Task: estimate the HSE06@PBE result for ordered InAl₀.₅Ga₀.₅O₃ [R3] (at 6 GPa).
Answer: computed band gap 4.0 eV

Q: What does HSE06 hybrid DFT give for Ga₈P₃NAs₄ [R3m]?
A: The computed band gap is 0.0 eV.

Q: What does HSE06 hybrid DFT give for In₂GaP₂As [P3m1]?
A: The computed band gap is 1.4 eV.

Q: What does DFT-LDA give for SnTiBa₂O₆ [P4/mmm]?
A: The computed band gap is 1.8 eV.